{"compound": "KRbEu2O4", "space_group": "P2/m", "system": "(1,1) superlattice", "method": "GGA-PBEsol", "mean nearest-neighbour (NN) distance of rubidium for a coordination number of 6 [Å]": 2.861, "mean nearest-neighbour (NN) distance of potassium for a coordination number of 6 [Å]": 2.846}